With HSE06@PBE, we obtain for InOF (space group Fddd) a calculated minimum direct band gap of 3.055 eV.

With PBEsol, we obtain for cubic perovskite SrNbO$_3$ (uniaxial strain ε = +1.6% along [111]) (remark: doubtful) a near-Fermi-level density of states (DOS, window half-width ≈ 0.2 eV) of 0.238 states/eV per atom.

With Stillinger-Weber (force field), we obtain for zinc-blende CdSe (space group F-43m) (+2.25% shear strain between [001] and [110]) a strain energy of 1.569 meV per atom and a shear stress τ of 0.801 GPa.

With PBE, we obtain for ZrHfO$_4$ (space group Pmmn, No. 59) a mean atomic volume of 11.5 A^3/atom.

Calculations on Sb$_2$CoNiO$_6$ (space group P4mm, No. 99) with r²SCAN+rVV10 yield a total magnetic moment per atom of 0.14 μ_B/atom.

Calculations on TaRu$_3$ (space group Pm$\bar{3}$m, No. 221) with LDA yield a near-Fermi-level density of states (DOS, window half-width ≈ 0.2 eV) of 1.059 states/eV per atom and a mean Fermi speed of 5.055 10⁵ m/s.

With PBE+U, we obtain for CrVO$_3$ (space group R3c, No. 161) a maximum local spin moment of 2.900 μ_B.

With TPSS, we obtain for an atomically thin sheet of WMo$_2$S$_6$ (+2.4% in-plane biaxial strain) a directionally averaged hole effective mass (harmonic mean) of 2.142 m₀.